DFT results

## ordered In0.75Ga0.25As [P-4m2]
DFT-r2SCAN results
remark: without LO-TO splitting
top optical phonon: 247 cm⁻¹

## ordered In0.5Ga0.5P0.25Sb0.75 [R3m]
r2SCAN+rVV10 results
remark: doubtful: it includes the strain energy of another functional's geometry
energy of formation: -0.22 eV per atom

## F6MnMo [R-3]
DFT-PBEsol results
elastic constant C13: 14.69 GPa
elastic constant C33: 51.01 GPa
elastic constant C44: 30.40 GPa
largest spin moment on one atom: 4.226 μB
Poisson's ratio (Hill average): 0.059
longitudinal speed of sound in a polycrystal: 3.176 km/s

## Rb2Se2Zn [Ibam]
DFT (LDA) results
remark: doubtful
hole mass (harmonic mean over directions): 1.343 m_e

## Ag2AuIn [I4/mmm]
PET-OMAD-S (machine-learned potential) results
energy of formation: -0.11 eV per atom

## AlSnO3 [P-31m]
LAK results
hole mass (harmonic mean over directions): 0.573 m_e

## HgZnSn2Sb4 [I-4], +4.5% shear strain between [110] and [001]
PET-OMat-S (machine-learned potential) results
energy relative to the unstrained cell: 5.163 meV/atom
shear stress: 1.094 GPa

## Mn5Si [Cmmm], at 2 GPa
OFR2 results
net moment: 0.53 μB per atom

## TiNi5Al4 [P4/mmm]
DFT-PBEsol results
bulk modulus: 172 GPa

## FH2MgRb [P4/mmm], uniaxially strained by +1.5% along [110]
PET-OMAD-S (machine-learned potential) results
volume: 13.7 Å³ per atom

## ordered Mg0.25Zn0.75O [Cmmm], uniaxially strained by -2.4% along [100]
PET-MAD-S 1.6 (machine-learned potential) results
energy relative to the unstrained cell: 4.296 meV/atom
uniaxial stress, positive in tension: -6.003 GPa

## ordered Zn0.75Cd0.25S [P-43m]
DFT-PBEsol results
static permittivity: 9.3

## ordered YIn0.5Al0.5N2 [P3m1]
DFT-r2SCAN results
volume: 15.6 Å³ per atom

## TiNb2Al [P42/mmc]
r2SCAN+D3(BJ)-ATM+SOC results
density of states within about 0.2 eV of the Fermi level: 1.256 states/eV per atom

## scheelite strontium tungsten oxide [I4_1/a]
DFT-r2SCAN results
calculated band gap: 4.73 eV

## CCuNb2S2 [P3m1], at 10 GPa
DFT-r2SCAN results
remark: without LO-TO splitting
top optical phonon: 661 cm⁻¹